5-layer stack of WS2 in AbA BcB AbA BcB CbC stacking, sites lettered from the bottom, anions in capitals; HSE06-D3(BJ) on r2SCAN+rVV10 geometries (remark: not checked against measurements); Δφ (electrostatic potential in vacuum, above minus below): -48.5 mV; vertical 2D polarization (up is positive): -0.429 pC/m